{"compound": "rhombohedral ZrNb₃Mo₃Al", "space_group": "R3", "method": "MACE-MPA-0 (machine-learned potential)", "Voigt–Reuss–Hill shear modulus [GPa]": 54.40, "E_VRH [GPa]": 147.2, "elastic stiffness c11 [GPa]": 232.3, "elastic stiffness c12 [GPa]": 125.3, "elastic stiffness c13 [GPa]": 142.6, "elastic stiffness c33 [GPa]": 219.8}
{"compound": "tetragonal Y₃PdAg₂", "space_group": "P4/mmm", "method": "PET-OMat-S (machine-learned potential)", "Voigt–Reuss–Hill shear modulus [GPa]": 20.21, "E_VRH [GPa]": 55.21, "elastic stiffness c11 [GPa]": 83.03, "elastic stiffness c12 [GPa]": 58.11, "elastic stiffness c13 [GPa]": 62.58, "elastic stiffness c33 [GPa]": 87.28}
{"compound": "monoclinic LiMgSc₈Cu₂Zn₄", "space_group": "P2/m", "method": "PET-OMat-S (machine-learned potential)", "Voigt–Reuss–Hill shear modulus [GPa]": 33.10, "E_VRH [GPa]": 85.18, "Voigt-Reuss-Hill Poisson ratio ν_VRH": 0.287, "speed of sound (longitudinal, polycrystalline) [km s⁻¹]": 5.107, "shear sound speed (polycrystalline) [km s⁻¹]": 2.793, "Debye temperature from elastic wave velocities [K]": 347.1}
{"compound": "tetragonal CuAlBr₄", "space_group": "I-4", "method": "PET-MAD-S 1.6 (machine-learned potential)", "Voigt–Reuss–Hill shear modulus [GPa]": 7.95, "E_VRH [GPa]": 19.41, "elastic stiffness c11 [GPa]": 17.60, "elastic stiffness c12 [GPa]": 4.24, "elastic stiffness c13 [GPa]": 10.97, "elastic stiffness c33 [GPa]": 23.25}
{"compound": "orthorhombic NbCo₆Ag₅", "space_group": "Cmmm", "method": "SevenNet-l3i5 (machine-learned potential)", "Voigt–Reuss–Hill shear modulus [GPa]": 40.94, "E_VRH [GPa]": 111.1, "Voigt-Reuss-Hill Poisson ratio ν_VRH": 0.357, "speed of sound (longitudinal, polycrystalline) [km s⁻¹]": 4.444, "shear sound speed (polycrystalline) [km s⁻¹]": 2.096, "Debye temperature from elastic wave velocities [K]": 287.1}
{"compound": "cubic Hf₇AlN₂", "space_group": "Fm-3m", "system": "fixed Ti₇AlN₂ cell", "method": "PET-MAD-S 1.6 (machine-learned potential)", "Voigt–Reuss–Hill shear modulus [GPa]": 130.0, "E_VRH [GPa]": 345.6, "elastic stiffness c11 [GPa]": 549.3, "elastic stiffness c12 [GPa]": 232.3, "elastic stiffness c44 [GPa]": 113.8, "Voigt-Reuss-Hill Poisson ratio ν_VRH": 0.330}
{"compound": "rhombohedral Nb₆Re", "space_group": "R-3", "method": "PET-OMAD-S (machine-learned potential)", "Voigt–Reuss–Hill shear modulus [GPa]": 40.61, "E_VRH [GPa]": 112.9, "elastic stiffness c11 [GPa]": 225.0, "elastic stiffness c12 [GPa]": 140.7, "elastic stiffness c13 [GPa]": 153.3, "elastic stiffness c33 [GPa]": 203.4}
{"compound": "rhombohedral Zr₂IrNi₃", "space_group": "R-3m", "method": "PET-OMat-S (machine-learned potential)", "Voigt–Reuss–Hill shear modulus [GPa]": 75.40, "E_VRH [GPa]": 199.3, "elastic stiffness c11 [GPa]": 289.2, "elastic stiffness c12 [GPa]": 140.7, "elastic stiffness c13 [GPa]": 133.7, "elastic stiffness c33 [GPa]": 282.1}
{"compound": "monoclinic ordered FeSi₀.₅Ge₀.₅", "space_group": "P2₁", "method": "PET-OMat-S (machine-learned potential)", "Voigt–Reuss–Hill shear modulus [GPa]": 107.9, "E_VRH [GPa]": 268.8, "Voigt-Reuss-Hill Poisson ratio ν_VRH": 0.245, "speed of sound (longitudinal, polycrystalline) [km s⁻¹]": 6.536, "shear sound speed (polycrystalline) [km s⁻¹]": 3.797, "Debye temperature from elastic wave velocities [K]": 551.3}
{"compound": "triclinic Rh₄Cu₆NiRu", "space_group": "P-1", "method": "PET-OMat-S (machine-learned potential)", "Voigt–Reuss–Hill shear modulus [GPa]": 74.03, "E_VRH [GPa]": 195.6, "Voigt-Reuss-Hill Poisson ratio ν_VRH": 0.321, "speed of sound (longitudinal, polycrystalline) [km s⁻¹]": 5.222, "shear sound speed (polycrystalline) [km s⁻¹]": 2.682, "Debye temperature from elastic wave velocities [K]": 382.2}
{"compound": "tetragonal TiNb₂Mn₃", "space_group": "P4/mmm", "method": "PET-OMat-S (machine-learned potential)", "Voigt–Reuss–Hill shear modulus [GPa]": 78.73, "E_VRH [GPa]": 207.7, "elastic stiffness c11 [GPa]": 357.4, "elastic stiffness c12 [GPa]": 110.4, "elastic stiffness c13 [GPa]": 107.0, "elastic stiffness c33 [GPa]": 358.1}
{"compound": "rhombohedral Y₃Pd₂Ga₇", "space_group": "R-3m", "method": "MACE-MPA-0 (machine-learned potential)", "Voigt–Reuss–Hill shear modulus [GPa]": 41.49, "E_VRH [GPa]": 106.0, "elastic stiffness c11 [GPa]": 135.1, "elastic stiffness c12 [GPa]": 49.95, "elastic stiffness c13 [GPa]": 49.28, "elastic stiffness c33 [GPa]": 148.5}
{"compound": "trigonal Cd₂Cu₄S₅Se", "space_group": "P3m1", "method": "PET-OMat-S (machine-learned potential)", "Voigt–Reuss–Hill shear modulus [GPa]": 14.27, "E_VRH [GPa]": 39.94, "elastic stiffness c11 [GPa]": 88.12, "elastic stiffness c12 [GPa]": 58.61, "elastic stiffness c13 [GPa]": 47.99, "elastic stiffness c33 [GPa]": 113.1}
{"compound": "orthorhombic PtPdNi₃", "space_group": "Imm2", "method": "EAM (force field)", "Voigt–Reuss–Hill shear modulus [GPa]": 53.73, "E_VRH [GPa]": 147.2, "Voigt-Reuss-Hill Poisson ratio ν_VRH": 0.369, "speed of sound (longitudinal, polycrystalline) [km s⁻¹]": 4.512, "shear sound speed (polycrystalline) [km s⁻¹]": 2.053, "Debye temperature from elastic wave velocities [K]": 297.3}
{"compound": "cubic TiIr₇", "space_group": "Fm-3m", "method": "GFN1-xTB (tight binding)", "Voigt–Reuss–Hill shear modulus [GPa]": 126.8, "E_VRH [GPa]": 311.9, "elastic stiffness c11 [GPa]": 328.7, "elastic stiffness c12 [GPa]": 123.7, "elastic stiffness c44 [GPa]": 146.3, "Voigt-Reuss-Hill Poisson ratio ν_VRH": 0.229}
{"compound": "tetragonal Mn₄FePtCo₄", "space_group": "P4mm", "method": "MACE-MPA-0 (machine-learned potential)", "Voigt–Reuss–Hill shear modulus [GPa]": 77.67, "E_VRH [GPa]": 199.7, "elastic stiffness c11 [GPa]": 221.9, "elastic stiffness c12 [GPa]": 101.5, "elastic stiffness c13 [GPa]": 140.9, "elastic stiffness c33 [GPa]": 187.8}
{"compound": "rhombohedral CrB₃", "space_group": "R-3m", "system": "fixed MoB₃ cell", "method": "SevenNet-0 (machine-learned potential)", "Voigt–Reuss–Hill shear modulus [GPa]": 66.10, "E_VRH [GPa]": 156.9, "elastic stiffness c11 [GPa]": 322.2, "elastic stiffness c12 [GPa]": 131.5, "elastic stiffness c13 [GPa]": 12.60, "elastic stiffness c33 [GPa]": 63.47}
{"compound": "triclinic AlAu₃O₆", "space_group": "P-1", "method": "MACE-MPA-0+D3(BJ) (machine-learned potential)", "Voigt–Reuss–Hill shear modulus [GPa]": 53.21, "E_VRH [GPa]": 138.7, "Voigt-Reuss-Hill Poisson ratio ν_VRH": 0.303, "speed of sound (longitudinal, polycrystalline) [km s⁻¹]": 4.462, "shear sound speed (polycrystalline) [km s⁻¹]": 2.372, "Debye temperature from elastic wave velocities [K]": 339.7}
{"compound": "Nb2Ru2GeSi", "space_group": "Pmc21", "method": "PET-OMat-S (machine-learned potential)", "Voigt–Reuss–Hill shear modulus [GPa]": 76.97, "E_VRH [GPa]": 205.9, "Voigt-Reuss-Hill Poisson ratio ν_VRH": 0.338, "speed of sound (longitudinal, polycrystalline) [km s⁻¹]": 5.980, "shear sound speed (polycrystalline) [km s⁻¹]": 2.961, "Debye temperature from elastic wave velocities [K]": 397.7}
{"compound": "rhombohedral SiAs", "space_group": "R3m", "system": "fixed SiP cell", "method": "rVV10", "Voigt–Reuss–Hill shear modulus [GPa]": 33.88, "E_VRH [GPa]": 86.73, "elastic stiffness c11 [GPa]": 183.0, "elastic stiffness c12 [GPa]": 52.06, "elastic stiffness c13 [GPa]": 28.10}
{"compound": "CaIrIn2", "space_group": "Cmcm", "method": "PET-MAD-S 1.6 (machine-learned potential)", "Voigt–Reuss–Hill shear modulus [GPa]": 29.60, "E_VRH [GPa]": 77.97, "Voigt-Reuss-Hill Poisson ratio ν_VRH": 0.317, "speed of sound (longitudinal, polycrystalline) [km s⁻¹]": 3.591, "shear sound speed (polycrystalline) [km s⁻¹]": 1.858, "Debye temperature from elastic wave velocities [K]": 219.8}
{"compound": "La2YBiTe2", "space_group": "Imm2", "method": "PET-OMat-S (machine-learned potential)", "Voigt–Reuss–Hill shear modulus [GPa]": 22.46, "E_VRH [GPa]": 59.18, "Voigt-Reuss-Hill Poisson ratio ν_VRH": 0.318, "speed of sound (longitudinal, polycrystalline) [km s⁻¹]": 3.497, "shear sound speed (polycrystalline) [km s⁻¹]": 1.807, "Debye temperature from elastic wave velocities [K]": 186.9}
{"compound": "monoclinic ordered Y₂S₀.₅Te₂.₅", "space_group": "C2/m", "method": "MACE-MPA-0 (machine-learned potential)", "Voigt–Reuss–Hill shear modulus [GPa]": 17.37, "E_VRH [GPa]": 43.55, "Voigt-Reuss-Hill Poisson ratio ν_VRH": 0.253, "speed of sound (longitudinal, polycrystalline) [km s⁻¹]": 3.218, "shear sound speed (polycrystalline) [km s⁻¹]": 1.849, "Debye temperature from elastic wave velocities [K]": 189.6}
{"compound": "rhombohedral Au₂CuGe₄", "space_group": "R-3m", "method": "PET-OMat-S (machine-learned potential)", "Voigt–Reuss–Hill shear modulus [GPa]": 16.37, "E_VRH [GPa]": 46.27, "elastic stiffness c11 [GPa]": 110.2, "elastic stiffness c12 [GPa]": 81.39, "elastic stiffness c13 [GPa]": 69.10, "elastic stiffness c33 [GPa]": 144.5}
{"compound": "monoclinic Mo₁₆AgAu", "space_group": "C2/m", "method": "PET-MAD-S 1.6 (machine-learned potential)", "Voigt–Reuss–Hill shear modulus [GPa]": 80.85, "E_VRH [GPa]": 211.2, "Voigt-Reuss-Hill Poisson ratio ν_VRH": 0.306, "speed of sound (longitudinal, polycrystalline) [km s⁻¹]": 5.234, "shear sound speed (polycrystalline) [km s⁻¹]": 2.765, "Debye temperature from elastic wave velocities [K]": 364.8}
{"compound": "Hg3SnSe2Br6", "space_group": "C2/m", "method": "PET-MAD-S 1.6 (machine-learned potential)", "Voigt–Reuss–Hill shear modulus [GPa]": 9.34, "E_VRH [GPa]": 24.58, "highest phonon frequency at q = 0 for the cell used in the calculation [cm^-1]": 219.6, "Voigt-Reuss-Hill Poisson ratio ν_VRH": 0.316, "speed of sound (longitudinal, polycrystalline) [km s⁻¹]": 2.456, "shear sound speed (polycrystalline) [km s⁻¹]": 1.274}
{"compound": "CrPd5P", "space_group": "P4/mmm", "method": "MACE-MPA-0 (machine-learned potential)", "Voigt–Reuss–Hill shear modulus [GPa]": 53.33, "E_VRH [GPa]": 142.2, "elastic stiffness c11 [GPa]": 199.3, "elastic stiffness c12 [GPa]": 128.1, "elastic stiffness c13 [GPa]": 103.0, "elastic stiffness c33 [GPa]": 211.9}
{"compound": "monoclinic ordered Ge₁.₅Si₀.₅C", "space_group": "Cm", "method": "PET-OMat-S (machine-learned potential)", "Voigt–Reuss–Hill shear modulus [GPa]": 73.59, "E_VRH [GPa]": 182.5, "Voigt-Reuss-Hill Poisson ratio ν_VRH": 0.240, "speed of sound (longitudinal, polycrystalline) [km s⁻¹]": 6.588, "shear sound speed (polycrystalline) [km s⁻¹]": 3.853, "Debye temperature from elastic wave velocities [K]": 515.0}
{"compound": "hexagonal Zr₃N", "space_group": "P6₃22", "system": "fixed Zr₃O cell", "method": "DFT (PBEsol)", "Voigt–Reuss–Hill shear modulus [GPa]": 64.98, "E_VRH [GPa]": 170.7, "elastic stiffness c11 [GPa]": 238.2, "elastic stiffness c12 [GPa]": 120.8, "elastic stiffness c13 [GPa]": 100.4, "elastic stiffness c33 [GPa]": 254.0}
{"compound": "tetragonal MgScSi₆", "space_group": "P4/mmm", "method": "PET-OMat-S (machine-learned potential)", "Voigt–Reuss–Hill shear modulus [GPa]": 23.10, "E_VRH [GPa]": 62.98, "elastic stiffness c11 [GPa]": 111.0, "elastic stiffness c12 [GPa]": 50.09, "elastic stiffness c13 [GPa]": 67.04, "elastic stiffness c33 [GPa]": 101.9}
{"compound": "RuCo3Al4", "space_group": "P4/mmm", "method": "PET-OMat-S (machine-learned potential)", "Voigt–Reuss–Hill shear modulus [GPa]": 105.6, "E_VRH [GPa]": 264.5, "elastic stiffness c11 [GPa]": 272.8, "elastic stiffness c12 [GPa]": 126.8, "elastic stiffness c13 [GPa]": 126.4, "elastic stiffness c33 [GPa]": 301.5}
{"compound": "monoclinic Sr₂ZnO₂I₂", "space_group": "C2/m", "method": "MACE-MPA-0 (machine-learned potential)", "Voigt–Reuss–Hill shear modulus [GPa]": 11.01, "E_VRH [GPa]": 30.26, "Voigt-Reuss-Hill Poisson ratio ν_VRH": 0.374, "speed of sound (longitudinal, polycrystalline) [km s⁻¹]": 3.328, "shear sound speed (polycrystalline) [km s⁻¹]": 1.494, "Debye temperature from elastic wave velocities [K]": 170.9}